Simulation summary

crystal, space group, system, method, remark, result
CuV2, Fmmm, (001)-plane biaxial strain: +2.4%, SG4, "doubtful: the k-mesh, or the interpolation on it, may be too coarse", D(E) averaged from about 0.2 eV below to about 0.2 eV above E_F 0.898 states/eV per atom
PbV2BaO6, P4/mmm, -, r2SCAN-L, -, D(E) averaged from about 0.2 eV below to about 0.2 eV above E_F 0.356 states/eV per atom; spin polarization around the Fermi energy 87.41 %; maximum site-projected spin moment 1.021 μ_B